Formula	Symmetry	Method	Magnetization M [Bohr magnetons per atom]
LiP	P21/c	DFT-r2SCAN	0.00